First-principles data

Within DFT (r2SCAN), the nickel cadmium bismuth sulfide Ni3CdBiS2 in R-3m, #166 is found to have a magnetic moment per atom of 0.00 μ_B/atom. Within DFT (r2SCAN), intermetallic SrCu2 in Imma, #74 is found to have a magnetic moment per atom of 0.00 μ_B/atom. Within DFT (r2SCAN), filled skutterudite SrPt4Ge12 is found to have a magnetic moment per atom of 0.00 μ_B/atom. Within DFT (r2SCAN), YSeS in P4/nmm, #129 is found to have a magnetic moment per atom of 0.00 μ_B/atom.